Mg3Lu (space group P3m1) by DFT (r2SCAN) => heat of formation 0.0 eV atom⁻¹
Mo3C2 (space group Cmcm) by DFT (r2SCAN) => heat of formation 0.0 eV atom⁻¹; vs measured: Mo3C2 (phase not stated): formation enthalpy = -64 kJ/mol
CrBaSb (space group P4/nmm) by r2SCAN+rVV10 => heat of formation -0.7 eV atom⁻¹
technetium(VI) fluoride (space group R-3m) by r2SCAN+rVV10 => heat of formation -2.1 eV atom⁻¹
HoKS2 (space group I4/mcm) by r2SCAN+rVV10 => heat of formation -1.9 eV atom⁻¹
Ta4EuN5 (space group P6_3/mmc) by DFT (r2SCAN) => heat of formation -1.3 eV atom⁻¹
CsHP2O6 (space group P1) by DFT (r2SCAN) => heat of formation -2.2 eV atom⁻¹
SnSr (space group Cmcm) by DFT (r2SCAN) => heat of formation -0.8 eV atom⁻¹
LiCs2PO4 (space group Cmc2_1) by hybrid DFT (HSE06) => heat of formation -2.3 eV atom⁻¹
PtPbF6 (space group R-3) by hybrid DFT (HSE06) => heat of formation -1.9 eV atom⁻¹
face-centered cubic elemental lead by DFT (r2SCAN) => heat of formation 0.0 eV atom⁻¹
VPdO4 (space group I4_1md) by r2SCAN+rVV10 => heat of formation -1.6 eV atom⁻¹